First-principles data

With r2SCAN, we obtain for the a-Al0.5Si0.5N1.17/single-layer WSe2 interface (remark: a learned potential made the glass; this method failed its lab check) a density ρ of the insulating film of 2.800 g/cc and a high-frequency dielectric constant of the insulator of 3.955.